DFT results

Compound  Symmetry  measured  Method  Computed E_g [eV]
LaSiO3F  P-62c  -  HSE06 with spin-orbit coupling  7.34
CdInAsS  R3m  -  r2SCANh  1.00
Ti2B3  Cmcm  -  DFT (r2SCAN)  0.00
Rb2AgScCl6  Fm-3m  -  hybrid DFT (HSE06)  4.88
CuGa5S8  C2  CuGa5S8 (amorphous): band gap 2.0 eV (film, spray pyrolysis)  hybrid DFT (HSE06)  2.09
LaAu2Al3  P6/mmm  -  DFT (r2SCAN)  0.00
Sc5Zn2Sb  Cmcm  -  DFT (r2SCAN)  0.00
PdSO4  C2/c  -  r2SCAN+rVV10  1.44
LiCd6  P4/mmm  -  DFT (r2SCAN)  0.00
ScGa3N4  Cm  -  hybrid DFT (HSE06)  3.37
Tl2MgCl4  Cmce  -  hybrid DFT (HSE06)  4.84
CaY2O4  Pnma  -  PBE0  6.13
PtS-type PtO  -  PtO (phase not stated): band gap 1.3 eV (anodic passive film on the metal)  hybrid DFT (HSE06)  1.03
Pb8Ti8O23  Pmm2  -  hybrid DFT (HSE06)  1.39
Hg3BeSe4  I-42m  -  hybrid DFT (HSE06)  0.80
MgGa2Se2S2  R-3m  -  hybrid DFT (HSE06)  2.38
Sr2ZnSbP  P-6m2  -  DFT (r2SCAN)  0.00
antifluorite Mg2Si  -  band gap 0.8 eV (approximate value)  an optimally tuned hybrid  0.55
MgTe2O5  Pbcn  -  DD-r2SCANH with spin-orbit coupling  4.18
ZrVO4  P2/c  -  hybrid DFT (HSE06)  2.93
SrCu2O2  I4_1/amd  band gap 3.3 eV (tetragonal, direct)  DD-RSH-CAM with spin-orbit coupling  4.10
NaZn2GaTe4  I-4  -  hybrid DFT (HSE06)  1.49
SnGeTe3  P-31m  -  hybrid DFT (HSE06)  0.00
Zn4O3S  I-42m  -  an optimally tuned hybrid with spin-orbit coupling  3.22